Relaxed structures from a DFT study of H2 adsorbed on Mo(110) precovered with 1.8 CH2CHCHCH2 per nm²

They can include metastable forms and reference structures, such as a clean host or a free molecule. Learned potentials proposed many of the starting structures, and made any amorphous part.

A slab (C8H14Mo64), relaxed in rev-vdW-DF2 with the first 32 atoms held:
86
Lattice="10.9074 0 0 -3.6358 10.2836 0 0 0 22.5" pbc="T T F"
Mo 0 0 6
Mo 2.727 0 6
Mo 5.454 0 6
Mo 8.181 0 6
Mo -0.909 2.571 6
Mo 1.818 2.571 6
Mo 4.545 2.571 6
Mo 7.272 2.571 6
Mo -1.818 5.142 6
Mo 0.909 5.142 6
Mo 3.636 5.142 6
Mo 6.363 5.142 6
Mo -2.727 7.713 6
Mo 0 7.713 6
Mo 2.727 7.713 6
Mo 5.454 7.713 6
Mo 0.909 1.285 8.226
Mo 3.636 1.285 8.226
Mo 6.363 1.285 8.226
Mo 9.089 1.285 8.226
Mo 0 3.856 8.226
Mo 2.727 3.856 8.226
Mo 5.454 3.856 8.226
Mo 8.181 3.856 8.226
Mo -0.909 6.427 8.226
Mo 1.818 6.427 8.226
Mo 4.545 6.427 8.226
Mo 7.272 6.427 8.226
Mo -1.818 8.998 8.226
Mo 0.909 8.998 8.226
Mo 3.636 8.998 8.226
Mo 6.363 8.998 8.226
Mo 7.252 2.571 10.427
Mo 0.915 5.151 10.448
Mo 6.387 5.164 10.437
Mo 0.022 7.714 10.439
Mo -0.93 10.27 10.441
Mo 8.156 -0.001 10.479
Mo 10.895 0.01 10.467
Mo 1.795 2.585 10.476
Mo 4.549 2.576 10.454
Mo 9.978 2.566 10.454
Mo 3.636 5.139 10.483
Mo -1.798 5.151 10.471
Mo -2.712 7.714 10.485
Mo 2.735 7.726 10.464
Mo 5.463 7.708 10.48
Mo 1.804 10.278 10.458
Mo 8.07 3.857 12.541
Mo 0.912 1.298 12.634
Mo 3.545 1.313 12.559
Mo 9.111 1.301 12.646
Mo 5.393 3.845 12.645
Mo 4.576 6.459 12.614
Mo -1.842 9.033 12.598
Mo 0.906 9.026 12.618
Mo 3.674 9.001 12.626
Mo 6.399 9.012 12.62
Mo 6.335 1.258 12.694
Mo -0.022 3.832 12.709
Mo 2.742 3.904 12.702
Mo -0.957 6.424 12.657
Mo 1.823 6.409 12.655
Mo 7.269 6.478 12.704
C 4.797 1.878 14.437
C 9.314 4.454 14.419
H 1.263 6.708 14.431
C 2.346 9.985 14.411
H 3.845 1.217 14.526
C -0.38 2.294 14.451
H 8.367 3.779 14.5
H 2.05 6.307 14.532
C 4.479 3.319 14.634
C -1.934 5.893 14.604
H 1.345 9.464 14.63
H 9.529 1.76 14.659
C 5.959 1.118 14.844
H 3.408 3.458 14.931
C -0.428 3.719 14.853
H 7.886 6.013 14.864
H 3.147 9.393 14.912
H 0.407 1.718 14.983
H 5.095 3.889 15.35
H -1.365 6.464 15.357
H 6.687 1.501 15.563
H 0.283 4.125 15.578

A slab (C8H14Mo64), relaxed in rev-vdW-DF2 with the first 32 atoms held:
86
Lattice="10.9074 0 0 -3.6358 10.2836 0 0 0 22.5" pbc="T T F"
Mo 0 0 6
Mo 2.727 0 6
Mo 5.454 0 6
Mo 8.181 0 6
Mo -0.909 2.571 6
Mo 1.818 2.571 6
Mo 4.545 2.571 6
Mo 7.272 2.571 6
Mo -1.818 5.142 6
Mo 0.909 5.142 6
Mo 3.636 5.142 6
Mo 6.363 5.142 6
Mo -2.727 7.713 6
Mo 0 7.713 6
Mo 2.727 7.713 6
Mo 5.454 7.713 6
Mo 0.909 1.285 8.226
Mo 3.636 1.285 8.226
Mo 6.363 1.285 8.226
Mo 9.089 1.285 8.226
Mo 0 3.856 8.226
Mo 2.727 3.856 8.226
Mo 5.454 3.856 8.226
Mo 8.181 3.856 8.226
Mo -0.909 6.427 8.226
Mo 1.818 6.427 8.226
Mo 4.545 6.427 8.226
Mo 7.272 6.427 8.226
Mo -1.818 8.998 8.226
Mo 0.909 8.998 8.226
Mo 3.636 8.998 8.226
Mo 6.363 8.998 8.226
Mo -1.796 5.159 10.424
Mo 5.444 7.72 10.43
Mo 8.154 7.704 10.42
Mo 10.899 0 10.496
Mo -0.89 2.578 10.471
Mo 1.827 2.572 10.464
Mo 4.553 2.582 10.462
Mo 7.287 2.55 10.462
Mo 0.927 5.136 10.459
Mo 3.639 5.123 10.46
Mo 6.37 5.136 10.483
Mo -0.018 7.699 10.48
Mo 2.712 7.726 10.493
Mo -0.887 10.282 10.476
Mo 1.804 10.266 10.458
Mo 4.553 10.282 10.455
Mo 3.649 1.313 12.605
Mo 6.393 1.269 12.556
Mo 0.068 3.819 12.596
Mo 2.734 3.865 12.626
Mo 5.452 3.861 12.648
Mo -0.857 6.374 12.562
Mo 1.797 6.419 12.602
Mo 7.26 6.419 12.57
Mo 3.645 8.962 12.583
Mo 6.343 9.023 12.619
Mo 0.907 1.292 12.664
Mo 8.191 3.876 12.666
Mo 4.56 6.422 12.679
Mo -1.84 8.976 12.679
Mo 9.048 1.309 12.77
Mo 0.856 9.043 12.772
H 4.694 6.18 14.533
H 4.214 6.93 14.463
C 4.059 0.039 14.609
C 7.7 1.315 14.6
C 7.306 3.809 14.622
C 7.879 5.163 14.559
C 7.752 8.921 14.576
C -2.079 9.922 14.597
H 3.785 1.137 14.716
H 6.574 1.286 14.685
C 8.223 2.671 14.758
H 7.106 5.942 14.765
C -0.714 9.426 14.777
H 6.739 9.37 14.764
H 1.324 0.707 14.856
H 6.235 3.68 14.917
H 8.798 5.35 15.132
H 7.898 8.027 15.194
H 8.099 0.529 15.253
H 1.294 10.146 15.252
H 9.117 2.819 15.373
H -0.586 8.54 15.409

A slab (C8H14Mo64), relaxed in rev-vdW-DF2 with the first 32 atoms held:
86
Lattice="10.9074 0 0 -3.6358 10.2836 0 0 0 22.5" pbc="T T F"
Mo 0 0 6
Mo 2.727 0 6
Mo 5.454 0 6
Mo 8.181 0 6
Mo -0.909 2.571 6
Mo 1.818 2.571 6
Mo 4.545 2.571 6
Mo 7.272 2.571 6
Mo -1.818 5.142 6
Mo 0.909 5.142 6
Mo 3.636 5.142 6
Mo 6.363 5.142 6
Mo -2.727 7.713 6
Mo 0 7.713 6
Mo 2.727 7.713 6
Mo 5.454 7.713 6
Mo 0.909 1.285 8.226
Mo 3.636 1.285 8.226
Mo 6.363 1.285 8.226
Mo 9.089 1.285 8.226
Mo 0 3.856 8.226
Mo 2.727 3.856 8.226
Mo 5.454 3.856 8.226
Mo 8.181 3.856 8.226
Mo -0.909 6.427 8.226
Mo 1.818 6.427 8.226
Mo 4.545 6.427 8.226
Mo 7.272 6.427 8.226
Mo -1.818 8.998 8.226
Mo 0.909 8.998 8.226
Mo 3.636 8.998 8.226
Mo 6.363 8.998 8.226
Mo 0.027 0.02 10.441
Mo 5.49 0.01 10.449
Mo 7.268 2.564 10.437
Mo 9.055 5.144 10.45
Mo 1.815 2.577 10.479
Mo 4.542 2.572 10.466
Mo 9.979 2.579 10.455
Mo 0.888 5.139 10.464
Mo 3.602 5.142 10.475
Mo 6.363 5.141 10.468
Mo -2.727 7.726 10.47
Mo 0.02 7.716 10.461
Mo 2.729 7.73 10.457
Mo 5.467 7.693 10.469
Mo -0.885 10.276 10.478
Mo 4.57 10.276 10.481
Mo 0.967 1.281 12.585
Mo 3.622 1.315 12.614
Mo 6.353 1.263 12.587
Mo 9.052 1.28 12.617
Mo 2.754 3.845 12.637
Mo 5.456 3.809 12.59
Mo 0.031 3.855 12.634
Mo 8.16 3.854 12.643
Mo -1.01 6.44 12.558
Mo 4.524 6.402 12.593
Mo 3.624 8.99 12.64
Mo 1.78 6.386 12.713
Mo -1.752 9.043 12.677
Mo 0.888 8.98 12.666
Mo 6.383 9.028 12.679
Mo 7.186 6.468 12.764
H 8.703 3.518 14.411
C 1.441 4.825 14.442
C 0.221 6.988 14.441
H 7.954 4.002 14.502
H -0.736 6.327 14.523
C 9.612 0.004 14.572
C 5.814 6.439 14.605
C -0.087 8.434 14.619
C 5.391 8.938 14.586
H 0.451 4.28 14.651
H 4.686 6.347 14.703
H 8.848 0.801 14.773
C 6.3 7.804 14.776
H 4.3 8.815 14.838
C 1.384 6.244 14.861
H -1.158 8.594 14.906
H 2.242 4.251 14.958
H 10.516 0.169 15.175
H 6.255 5.66 15.239
H 0.53 9.003 15.336
H 7.167 7.968 15.427
H 2.102 6.648 15.58

A slab (C8H14Mo64), relaxed in rev-vdW-DF2 with the first 32 atoms held:
86
Lattice="10.9074 0 0 -3.6358 10.2836 0 0 0 22.5" pbc="T T F"
Mo 0 0 6
Mo 2.727 0 6
Mo 5.454 0 6
Mo 8.181 0 6
Mo -0.909 2.571 6
Mo 1.818 2.571 6
Mo 4.545 2.571 6
Mo 7.272 2.571 6
Mo -1.818 5.142 6
Mo 0.909 5.142 6
Mo 3.636 5.142 6
Mo 6.363 5.142 6
Mo -2.727 7.713 6
Mo 0 7.713 6
Mo 2.727 7.713 6
Mo 5.454 7.713 6
Mo 0.909 1.285 8.226
Mo 3.636 1.285 8.226
Mo 6.363 1.285 8.226
Mo 9.089 1.285 8.226
Mo 0 3.856 8.226
Mo 2.727 3.856 8.226
Mo 5.454 3.856 8.226
Mo 8.181 3.856 8.226
Mo -0.909 6.427 8.226
Mo 1.818 6.427 8.226
Mo 4.545 6.427 8.226
Mo 7.272 6.427 8.226
Mo -1.818 8.998 8.226
Mo 0.909 8.998 8.226
Mo 3.636 8.998 8.226
Mo 6.363 8.998 8.226
Mo 6.343 5.117 10.434
Mo 2.721 7.715 10.428
Mo 2.729 0.023 10.458
Mo 5.449 0.004 10.479
Mo 8.199 0.001 10.465
Mo 1.804 2.562 10.47
Mo 4.558 2.585 10.469
Mo 7.285 2.557 10.454
Mo 9.999 2.556 10.456
Mo 0.9 5.149 10.483
Mo 9.083 5.122 10.464
Mo 3.615 5.156 10.458
Mo -2.704 7.708 10.464
Mo 0.009 7.707 10.46
Mo 5.456 7.704 10.482
Mo 7.265 10.282 10.46
Mo 0.913 1.321 12.64
Mo 6.354 1.298 12.6
Mo 9.116 1.291 12.619
Mo 5.527 3.828 12.555
Mo 8.252 3.813 12.592
Mo -0.005 3.912 12.649
Mo 1.784 6.441 12.627
Mo 4.529 6.464 12.602
Mo -1.807 9 12.565
Mo 0.939 8.987 12.575
Mo 6.371 9.015 12.648
Mo 3.585 1.268 12.701
Mo 2.795 3.879 12.669
Mo 7.241 6.418 12.674
Mo 3.658 8.994 12.686
Mo -0.995 6.504 12.765
C 1.543 4.621 14.437
H 3.914 8.956 14.538
H 3.15 9.418 14.451
C 2.311 1.463 14.636
C 5.928 6.281 14.565
C 7.005 7.283 14.625
C -1.416 7.75 14.613
H 0.581 4.11 14.746
H -1.753 8.825 14.703
H 1.208 1.656 14.767
H 1.481 5.697 14.76
H 4.922 6.729 14.777
C 8.386 6.806 14.767
C 3.143 2.638 14.866
C 2.789 4.015 14.906
H 6.762 8.334 14.921
H 6.072 5.354 15.139
H 2.593 0.59 15.239
H 4.137 2.431 15.28
H 3.527 4.689 15.347
H -0.539 7.624 15.26
H 8.545 5.911 15.379

A slab (C8H14Mo64), relaxed in rev-vdW-DF2 with the first 32 atoms held:
86
Lattice="10.9074 0 0 -3.6358 10.2836 0 0 0 22.5" pbc="T T F"
Mo 0 0 6
Mo 2.727 0 6
Mo 5.454 0 6
Mo 8.181 0 6
Mo -0.909 2.571 6
Mo 1.818 2.571 6
Mo 4.545 2.571 6
Mo 7.272 2.571 6
Mo -1.818 5.142 6
Mo 0.909 5.142 6
Mo 3.636 5.142 6
Mo 6.363 5.142 6
Mo -2.727 7.713 6
Mo 0 7.713 6
Mo 2.727 7.713 6
Mo 5.454 7.713 6
Mo 0.909 1.285 8.226
Mo 3.636 1.285 8.226
Mo 6.363 1.285 8.226
Mo 9.089 1.285 8.226
Mo 0 3.856 8.226
Mo 2.727 3.856 8.226
Mo 5.454 3.856 8.226
Mo 8.181 3.856 8.226
Mo -0.909 6.427 8.226
Mo 1.818 6.427 8.226
Mo 4.545 6.427 8.226
Mo 7.272 6.427 8.226
Mo -1.818 8.998 8.226
Mo 0.909 8.998 8.226
Mo 3.636 8.998 8.226
Mo 6.363 8.998 8.226
Mo 10.891 0.001 10.45
Mo -2.7 7.733 10.443
Mo 2.761 7.719 10.442
Mo 2.723 0.005 10.483
Mo 5.453 0.001 10.47
Mo 8.186 0.004 10.451
Mo 1.795 2.567 10.456
Mo 4.509 2.573 10.476
Mo 7.265 2.571 10.462
Mo 9.959 2.568 10.458
Mo 0.928 5.142 10.457
Mo 6.372 5.124 10.468
Mo -1.818 5.157 10.465
Mo 3.638 5.158 10.452
Mo 0.024 7.705 10.476
Mo 5.479 7.705 10.48
Mo 6.384 1.236 12.586
Mo 0.917 1.287 12.631
Mo 3.656 1.272 12.635
Mo 9.07 1.267 12.594
Mo 5.43 3.828 12.594
Mo -0.11 3.865 12.559
Mo 4.531 6.418 12.641
Mo -1.764 8.991 12.585
Mo 0.898 9.03 12.618
Mo 3.633 8.969 12.592
Mo 6.313 9.014 12.627
Mo 2.687 3.815 12.71
Mo 1.801 6.409 12.66
Mo -0.84 6.474 12.674
Mo 7.293 6.454 12.679
Mo 8.091 3.882 12.753
C 2.332 2.25 14.43
C 1.135 4.422 14.438
H 0.179 3.764 14.526
H 1.335 1.716 14.645
C 6.736 3.86 14.605
C 0.831 5.869 14.616
C 6.306 6.362 14.591
C 6.889 7.713 14.572
H 5.61 3.763 14.71
C 7.218 5.228 14.772
H 5.219 6.236 14.847
H 6.128 8.512 14.777
H 3.13 1.666 14.943
C 2.294 3.669 14.855
H -0.24 6.03 14.902
H 7.182 3.084 15.24
H 7.795 7.879 15.171
H 1.446 6.436 15.336
H 8.093 5.394 15.412
H 3.015 4.061 15.577
H 3.502 8.041 16.082
H 3.612 7.906 16.816

A slab (C8H14Mo64), relaxed in rev-vdW-DF2 with the first 32 atoms held:
86
Lattice="10.9074 0 0 -3.6358 10.2836 0 0 0 25" pbc="T T F"
Mo 0 0 6
Mo 2.727 0 6
Mo 5.454 0 6
Mo 8.181 0 6
Mo -0.909 2.571 6
Mo 1.818 2.571 6
Mo 4.545 2.571 6
Mo 7.272 2.571 6
Mo -1.818 5.142 6
Mo 0.909 5.142 6
Mo 3.636 5.142 6
Mo 6.363 5.142 6
Mo -2.727 7.713 6
Mo 0 7.713 6
Mo 2.727 7.713 6
Mo 5.454 7.713 6
Mo 0.909 1.285 8.226
Mo 3.636 1.285 8.226
Mo 6.363 1.285 8.226
Mo 9.089 1.285 8.226
Mo 0 3.856 8.226
Mo 2.727 3.856 8.226
Mo 5.454 3.856 8.226
Mo 8.181 3.856 8.226
Mo -0.909 6.427 8.226
Mo 1.818 6.427 8.226
Mo 4.545 6.427 8.226
Mo 7.272 6.427 8.226
Mo -1.818 8.998 8.226
Mo 0.909 8.998 8.226
Mo 3.636 8.998 8.226
Mo 6.363 8.998 8.226
Mo 2.762 0.008 10.444
Mo 8.208 0.02 10.443
Mo 7.256 2.572 10.449
Mo 1.817 2.572 10.471
Mo 4.55 2.575 10.451
Mo 9.994 2.575 10.483
Mo 0.874 5.144 10.476
Mo 3.629 5.141 10.463
Mo 6.323 5.139 10.459
Mo 9.069 5.138 10.456
Mo -2.708 7.714 10.457
Mo 0.002 7.729 10.453
Mo 2.735 7.695 10.468
Mo 5.452 7.728 10.463
Mo -3.611 10.274 10.477
Mo 1.842 10.276 10.48
Mo 0.896 1.318 12.619
Mo 3.634 1.256 12.592
Mo 6.313 1.301 12.628
Mo 9.149 1.28 12.585
Mo 0.019 3.844 12.638
Mo 2.751 3.807 12.586
Mo 5.437 3.836 12.595
Mo 8.191 3.86 12.633
Mo 1.793 6.398 12.592
Mo 7.165 6.44 12.556
Mo 0.894 8.989 12.644
Mo -0.946 6.384 12.713
Mo -1.835 8.976 12.663
Mo 3.655 9.024 12.678
Mo 6.433 9.045 12.672
Mo 4.458 6.458 12.755
C -1.303 4.826 14.435
C 8.405 6.997 14.437
H 7.452 6.336 14.524
H 8.605 4.295 14.645
C 3.095 6.424 14.604
C -2.815 8.441 14.624
C 2.665 8.927 14.587
C 3.249 10.278 14.572
H 1.97 6.327 14.708
H 6.126 0.795 14.778
C 3.578 7.793 14.77
H 1.576 8.802 14.844
H -0.509 4.241 14.95
C -1.342 6.246 14.858
H 7.033 8.598 14.943
H 7.791 0.159 15.171
H 3.542 5.65 15.24
H -2.178 9.015 15.319
H 4.448 7.959 15.415
H -0.624 6.639 15.582
H 6.272 6.224 17.162
H 6.63 6.881 17.242

A slab (C8H14Mo64), relaxed in rev-vdW-DF2 with the first 32 atoms held:
86
Lattice="10.9074 0 0 -3.6358 10.2836 0 0 0 25" pbc="T T F"
Mo 0 0 6
Mo 2.727 0 6
Mo 5.454 0 6
Mo 8.181 0 6
Mo -0.909 2.571 6
Mo 1.818 2.571 6
Mo 4.545 2.571 6
Mo 7.272 2.571 6
Mo -1.818 5.142 6
Mo 0.909 5.142 6
Mo 3.636 5.142 6
Mo 6.363 5.142 6
Mo -2.727 7.713 6
Mo 0 7.713 6
Mo 2.727 7.713 6
Mo 5.454 7.713 6
Mo 0.909 1.285 8.226
Mo 3.636 1.285 8.226
Mo 6.363 1.285 8.226
Mo 9.089 1.285 8.226
Mo 0 3.856 8.226
Mo 2.727 3.856 8.226
Mo 5.454 3.856 8.226
Mo 8.181 3.856 8.226
Mo -0.909 6.427 8.226
Mo 1.818 6.427 8.226
Mo 4.545 6.427 8.226
Mo 7.272 6.427 8.226
Mo -1.818 8.998 8.226
Mo 0.909 8.998 8.226
Mo 3.636 8.998 8.226
Mo 6.363 8.998 8.226
Mo 3.671 5.149 10.443
Mo -1.791 5.162 10.443
Mo 8.164 7.714 10.449
Mo 5.418 0.003 10.476
Mo 8.174 -0.001 10.462
Mo -0.91 2.586 10.465
Mo 1.837 2.572 10.458
Mo 4.546 2.588 10.453
Mo 7.28 2.552 10.467
Mo 0.933 5.133 10.476
Mo 6.388 5.134 10.481
Mo -0.004 7.717 10.484
Mo 2.726 7.714 10.471
Mo 5.46 7.716 10.452
Mo -0.93 10.281 10.456
Mo 7.232 10.28 10.459
Mo 0.803 1.295 12.56
Mo 6.338 1.258 12.591
Mo 5.439 3.847 12.643
Mo -0.853 6.422 12.584
Mo 4.545 6.398 12.593
Mo 7.223 6.441 12.631
Mo 1.808 6.461 12.618
Mo 3.659 8.949 12.586
Mo -1.81 8.999 12.632
Mo 0.93 8.985 12.637
Mo 6.347 8.978 12.595
Mo 3.596 1.24 12.715
Mo 2.71 3.839 12.659
Mo 0.072 3.904 12.67
Mo 8.2 3.882 12.679
Mo 9.006 1.315 12.751
C 2.038 1.842 14.444
C -0.392 9.961 14.434
H 1.085 1.182 14.533
C 7.647 1.278 14.597
C 1.731 3.289 14.617
C 7.218 3.78 14.592
C 7.8 5.132 14.575
H -1.388 9.425 14.645
H 6.52 1.187 14.7
C 8.133 2.645 14.766
H 7.039 5.93 14.783
C 3.201 1.095 14.861
H 6.133 3.651 14.856
H 0.406 9.377 14.947
H 0.679 3.456 14.952
H 8.086 0.501 15.235
H 8.708 5.298 15.17
H 2.385 3.867 15.293
H 9.006 2.808 15.41
H 3.92 1.49 15.583
H 5.869 0.413 17.205
H 5.687 0.996 17.643
